First-principles data

With r²SCAN, we obtain for Au-site Ag in orthorhombic AuCu₅Zn₂ intermetallic [Pbam] (1 in 4) a unit-cell parameter a of 5.294 Å, a lattice constant b of 10.51 Å, a c-axis length of 3.659 Å, a mean dopant–neighbour distance over the 12 closest atoms of 2.660 Å and a change in cell volume per atom of -0.099 %.
Calculations on Hf-site Au in rock-salt hafnium(III) nitride (1 in 27) with r²SCAN yield a substitutional energy of 5.96 eV.
With r²SCAN, we obtain for monoclinic zirconium palladium selenide Zr₂PdSe₆ [C2/m] a density of states within about 0.2 eV of the Fermi energy of 0.327 states/eV per atom.
Experimentally, undoped CuGe2P3 (phase not stated) has a band gap of 0.9 eV (298 K). Calculations on Bi substituting for Ge (site 1 of 2) in CuGe2P3 [Cc] (1 in 12) with HSE06 yield a computed width of the largest electronic gap close to EF of 0.211 eV and a computed ε(lowest unoccupied) − ε(highest occupied) of 0.000 eV.
Calculations on a (112̄0)-oriented trigonal rubidium magnesium iron hydride Rb₂MgFeH₆ surface [P3̄m1] (11.9 Å film) with LAK yield an EA of 1.53 eV.
With r²SCAN, we obtain for the neutral Zn vacancy (site 1 of 3) in rhombohedral ordered Cd₀.₄Zn₀.₆S₀.₂Se₀.₈ [R3m] (30-atom cell) (remark: doubtful: the moment doesn't fit the electron count, so bands are partly filled on this k-mesh) a net spin magnetisation per cell of 0.835 μ_B and a maximum local spin moment of 0.131 μ_B.
Calculations on a (100)-oriented tetragonal titanium niobium germanide Ti₄NbGe₃ surface [I4/mcm] (10.0 Å film) with PET-MAD-S 1.6 (machine-learned potential) yield a specific surface energy of 2.27 J m-2.
Calculations on a (100) film of Ba2Cu2O3 (about 13 Å thick (on the ordered crystal's own axes), with Ca for the outermost Ba) with SG4 yield an ionization potential (IP) of 3.89 eV.
With r2SCAN+rVV10+SOC, we obtain for Zn-site In (site 2 of 2) in triclinic ordered Cd₀.₂₅Hg₀.₂₅Zn₀.₅Se [P1] (1 in 8) (remark: doubtful: it includes the strain energy of another functional's geometry) a substitutional energy of 1.01 eV.
Calculations on hexagonal hafnium indium nitride Hf₂InN [P6₃/mmc] with r²SCAN yield a density of states within about 0.4 eV of the Fermi energy of 0.334 states/eV per atom.
With r²SCAN, we obtain for WPt5 [Cmmm] a unit-cell parameter a of 3.919 Å, a lattice constant b of 11.78 Å and a c-axis length of 3.982 Å.
Calculations on Sr3CuPtO6 [C2/c] with HISS (remark: not the ground state) yield a computed ε(lowest unoccupied) − ε(highest occupied) of 4.019 eV and a maximum local spin moment of 0.747 μ_B.
Calculations on the (100) surface of tetragonal YPd₂Sn₂ intermetallic [P4/nmm] (4.4 Å film) with HSE06 yield a workfunction of 4.11 eV.
Calculations on the neutral Sc vacancy in rhombohedral Sc₂IrCo₃ intermetallic [R3̄m] (24-atom cell, from the pure elements) with optB88-vdW (remark: doubtful: it includes the strain energy of another functional's geometry) yield an energy of formation of 3.01 eV.
Calculations on C substituting for N in Al4NPAs2 [Pmm2] (1 in 4) with r²SCAN yield a unit-cell parameter a of 3.668 Å, a lattice constant b of 7.587 Å, a c-axis length of 5.341 Å, a mean dopant–neighbour distance over the 4 closest atoms of 2.003 Å and a change in cell volume per atom of 0.479 %.
Calculations on Mn2FeB2 [P4/mbm] with r²SCAN (remark: doubtful) yield a K0 of 224 GPa.
With GGA-PBEsol, we obtain for In-site Si in rhombohedral lanthanum indium oxide La₃InO [R3̄m] (1 in 7) a substitutional energy of 0.30 eV.
Calculations on tetragonal Mg₂La₃In intermetallic [P4/mmm] with r²SCAN yield an enthalpy of formation of -0.29 eV per atom.
With HSE06, we obtain for the (100) surface of BeZn4S5 [I-4m2] (7.4 Å film) a computed bandgap energy of 3.90 eV.
With GGA-PBEsol, we obtain for a slab model of the (101) surface of PdAuAl₄ intermetallic (about 14 Å thick ({111} on the underlying cubic axes), with In for the outermost Al) a workfunction of 3.93 eV.
Calculations on C substituting for N in Ba2NH [P-3m1] (1 in 9) with GGA-PBEsol yield a net spin magnetisation per cell of 0.998 μ_B.
With GGA-PBEsol, we obtain for the neutral Pd vacancy (next to 2 Pd) in triclinic strontium palladium silicide Sr₃Pd₃Si [P1̄] (28-atom cell, from the pure elements) an energy of formation of 1.25 eV.
With MS-PBEl, we obtain for ZnCdW2Se8 [P2] a R at 589 nm of 52.55 %, an index of refraction at 589 nm of 2.279, an extinction coefficient κ (λ = 589 nm) of 2.909, an index of refraction at 193 nm of 1.923 and an extinction coefficient κ (λ = 193 nm) of 1.586.
Calculations on Zn-site Mg (site 2 of 2) in trigonal cadmium mercury zinc sulfide CdHg₃Zn₂S₆ [P3m1] (1 in 6) with HISS yield a computed width of the largest electronic gap close to EF of 1.647 eV and a computed ε(lowest unoccupied) − ε(highest occupied) of 1.647 eV.
Calculations on the (010) surface of monoclinic RhCu₅ intermetallic [C2/m] (7.3 Å film) with r2SCAN+SOC yield a density of states within about 0.2 eV of the Fermi energy of 0.490 states/eV per atom.
Calculations on a 2D sheet of tetragonal RuS (ruthenium monosulfide) [P4/nmm] (1 layer) with vdW-DF2 yield a workfunction of 5.06 eV.
With LDA, we obtain for tetragonal MgCoSn intermetallic [P4/nmm] a density of states within about 0.4 eV of the Fermi energy of 0.696 states/eV per atom and a maximum local spin moment of 0.000 μ_B.
Calculations on a (100)-oriented tetragonal calcium rhodium antimonide CaRhSb₂ surface [P4/nmm] (8.6 Å film) with HSE06 yield a computed bandgap energy of 0.00 eV.
With PET-MAD-S 1.6 (machine-learned potential), we obtain for neutral Te on the Se site (next to 5 Pb and 1 Sn) in orthorhombic Pb₃SnSe₃Te [Amm2] (32-atom cell, from the pure elements) an energy of formation of 0.24 eV.
With MS-B86bl, we obtain for a neutral Ba-on-Ir antisite in BaIr2Ga9 [P6/mmm] (24-atom cell, from the pure elements) (remark: doubtful: it includes the strain energy of another functional's geometry) an energy of formation of 9.62 eV.
Calculations on MgZnTe2 [Pmn21] with HSE06 yield a computed bandgap energy of 2.60 eV.
With r²SCAN, we obtain for Hf3Zr5C4S2O2 [Pm] a mean separation ⟨d⟩ between zirconium and its 3 closest neighbors of 2.292 Å and a mean separation ⟨d⟩ between hafnium and its 3 closest neighbors of 2.264 Å.